[DFT (r2SCAN)] V_N near the SiO2/Al0.25Ga0.75N interface on the polar faces of Al0.25Ga0.75N, in Al0.25Ga0.75N, 3.2 Å from interface 2 (Al0.25Ga0.75N (000-1), N face, against SiO2), 2 Al + 2 Ga neighbours (remark: one site in one model; shallow levels aren't counted; includes a wider rearrangement of the stack): stable charge with the Fermi level at the VBM of Al0.25Ga0.75N = 3 e, stable charge with the Fermi level at the CBM of Al0.25Ga0.75N = 1 e
[TASK] V_N–2F complex near the interface of Si3N4 on the polar Al0.25Ga0.75N faces, in Al0.25Ga0.75N, 1.4 Å from the metal-polar Al0.25Ga0.75N(0001)/Si3N4 interface (no. 1) (remark: one site in one model; shallow levels aren't counted): stable charge with the Fermi level at the VBM of Al0.25Ga0.75N = 1 e, stable charge with the Fermi level at the CBM of Al0.25Ga0.75N = -1 e
[DFT (r2SCAN)] near-interface N vacancy in Al2O3/Al0.25Ga0.75N(0001), 6.1 Å into the Al0.25Ga0.75N from interface 2 (N-face (000-1) Al0.25Ga0.75N against Al2O3), site bonded to 4 Ga (remark: one site in one model; shallow levels aren't counted): stable charge with the Fermi level at the VBM of Al0.25Ga0.75N = 3 e, stable charge with the Fermi level at the CBM of Al0.25Ga0.75N = -1 e